Computed values

DFT-PBEsol gives the (11-20) surface of Cu6Ag in R-3 (10.2 Å film) a density of states within about 0.2 eV of the Fermi level of 0.339 states/eV per atom.
DFT-HSE06 gives the (110) surface of Pd2Pt3Ba8 in C2/m (22.9 Å film) (remark: doubtful: it includes the strain energy of another functional's geometry) a surface energy of 0.40 J/m2.